First-principles data

formula, symmetry, system, theory, remark, result
AlInCO, No. 156, "(11-20)-oriented surface, thickness t = 8.7 Å", PW91, -, electron affinity 4.69 eV
LiMg14Sn, No. 38, "neutral Li antisite on the Mg site (site 7 of 7), 32-site supercell, all Δμ = 0 relative to the elemental phases", DFT-PBE, doubtful: it includes the strain energy of another functional's geometry, formation energy E_f -0.23 eV